First-principles data

Crystal  Space group  Case  Method  Remark  Result
Y2Sc2BiTe3  Cmmm  -  SOGGA11  -  volume 28.2 Å³/atom
PdLaGeN  P4/nmm, tetragonal  O at the N position, 1 in 8  HSE  -  density of states within about 0.4 eV of the Fermi level 0.307 states/eV per atom
KCsSiH6  F-43m, cubic  neutral H interstitial, 72-atom cell, from the pure elements  GGA-PBEsol  -  formation energy 1.13 eV
TaMo3Se6Te2  Cm  -  r²SCAN  doubtful: it includes the strain energy of another functional's geometry  formation energy -0.65 eV/atom
LaNi2GeN  Cmcm  (100) surface, 5.5 Å film  r²SCAN  -  mean distance to the nearest neighbour 2.084 Å; distance between the film's outermost nuclei 3.778 Å; shortest distance between two atoms 1.755 Å
ordered Hf0.4Zr0.4Ti0.2N  I4mm, tetragonal  -  PET-OMat-S (machine-learned potential)  -  shear modulus (Hill average) 135.2 GPa; Young's modulus (Hill average) 342.8 GPa; elastic constant C11 424.1 GPa; elastic constant C12 200.5 GPa; elastic constant C13 122.5 GPa; elastic constant C33 476.6 GPa
Hf3Pt2Ag3  P-62m  -  r²SCAN  -  volume 18.9 Å³/atom
(101) Ta2HfGe2 surface  P4/mbm, tetragonal  12.5 Å film  GGA-PBEsol  -  density of states within about 0.2 eV of the Fermi level 0.477 states/eV per atom
HfGeSe4  I4_1/a, tetragonal  -  GGA-PBEsol  -  formation energy -0.64 eV/atom
CaO3  Aea2, orthorhombic  -  r²SCAN  -  volume 12.1 Å³/atom
ordered WMo2TiSe7.5S0.5  P1, triclinic  -  HSE06+D3(BJ)  -  density of states within about 0.4 eV of the Fermi level 0.205 states/eV per atom
HfTi5Nb2N8  I4/mmm  neutral N interstitial, 32-atom cell, from the pure elements  r²SCAN  -  formation energy 3.47 eV
Ga6AsP4Sb  P1, triclinic  -  r²SCAN  -  volume 22.1 Å³/atom
(010) TiRb2F5 surface  Immm, orthorhombic  6.3 Å film  r2SCAN+D3(BJ)-ATM  -  ionization energy 2.30 eV
(0001) Pt2Te surface  P6_3/mmc, hexagonal  13.0 Å film  r2SCAN+SOC  doubtful: it includes the strain energy of another functional's geometry  surface energy 2.03 J/m2
(010) VSrO3 surface  P2_1/m, monoclinic  5.9 Å film  r²SCAN  -  net magnetic moment 0.20 μB/atom
Mo2GeSi3  P4mm  (110) surface, 6.8 Å film  mBEEF  doubtful: it includes the strain energy of another functional's geometry  surface energy 2.18 J/m2
Al2PdCaGe  Fmm2, orthorhombic  -  r²SCAN  -  elastic Debye temperature 406.5 K
(110) PdRhFe surface  P4/nmm, tetragonal  7.6 Å film  HSE12  -  density of states within about 0.2 eV of the Fermi level 0.319 states/eV per atom; spin polarisation near the Fermi level -48.17 %; largest spin moment on one atom 3.760 μB
(110) B2 IrYb surface  -  13.9 Å film  GGA-PBEsol  doubtful  density of states within about 0.2 eV of the Fermi level 4.119 states/eV per atom
PtZrSe2Te2  P-3m1, trigonal  Bi at the Pt position, 1 in 4  r2SCAN-L  -  density of states within about 0.4 eV of the Fermi level 0.344 states/eV per atom
Ni2SrGe  P6_3/mmc, hexagonal  Pd at the Ni position, 1 in 16  r²SCAN  -  substitution energy -0.41 eV
Rh5CoMo2  Amm2, orthorhombic  -  MACE-MPA-0 (machine-learned potential)  -  transverse speed of sound in a polycrystal 3.519 km/s; elastic Debye temperature 485.7 K
(100) Ga2InAs2Sb surface  Imm2, orthorhombic  6.3 Å film  HSE  -  ionization energy 5.14 eV